First-principles data

Within DFT-r2SCAN, erbium rhodium boride (P42/nmc) is found to have an ε2^inter(0.5 eV) of 52, an ε2^inter(0.75 eV) of 40, an ε2^inter(1 eV) of 24, an ε2^inter(1.25 eV) of 26, an ε2^inter(1.5 eV) of 27 and an ε2^inter(2 eV) of 19.
Ca(OH)I (C2/m) was studied in r2SCAN+rVV10, where its mh* along b equals 0.37 m_e, its mh* (5° from a) equals 5.5 m_e and its hole effective mass at 5° from the c* axis equals 9.9 m_e.
Within DFT-r2SCAN, YbMn2As2 (P-3m1) is found to have a V/N of 20.7 Å³/atom.
Within DFT-r2SCAN, InTa2S4 (Imm2) is found to have an elastic tensor component C11 of 165 GPa, an elastic tensor component C12 of 12.4 GPa, an elastic tensor component C13 of 46.1 GPa, an elastic tensor component C22 of 72.8 GPa, an elastic tensor component C23 of 10.6 GPa and an elastic tensor component C33 of 163 GPa.
Within DFT-r2SCAN, Sr2Rh3Sb4 (Fmmm) is found to have a 4d-projected electron count per Rh site in the occupied bands of 8.5, a normalized first moment of the occupied Rh 4d projected density of states about EF of -2.59 eV, a 5s-projected electron count per Sb site in the occupied bands of 1.7, a normalized first moment of the occupied Sb 5s projected density of states about EF of -9.57 eV, a 5p-projected electron count per Sb site in the occupied bands of 3.6 and a normalized first moment of the occupied Sb 5p projected density of states about EF of -3.21 eV.
Tl2PaF7 (C2/c) was studied in DFT-r2SCAN, where its mh* along b equals 1.5 m_e, its hole effective mass at 19° from the c* axis equals 1.7 m_e and its mh* (19° from a) equals 4.5 m_e.
Within DFT-r2SCAN, Zr2Se2S (C2/m) is found to have an ε2^inter(0.5 eV) of 7.2, an ε2^inter(0.75 eV) of 18, an ε2^inter(1 eV) of 22, an ε2^inter(1.25 eV) of 15, an ε2^inter(1.5 eV) of 7.9 and an ε2^inter(2 eV) of 4.3.
La3TaPd12 (P4/mmm) was studied in DFT-r2SCAN, where its color coordinate L* equals 77, its a* equals 0.00, its CIE 1976 b* coordinate equals 1 and its metric chroma C*ab equals 1.